Computed values

Formula, Symmetry, System, Method, Remark, Impurity–vacancy binding energy (positive if attractive) [eV]
titanium carbide (TiC), "Fm-3m, no. 225", "vacancy-assisted bismuth migration, on Ti's site, paired with a vacancy of Ti", PBEsol on r2SCAN geometries, not checked against measurements, 3.24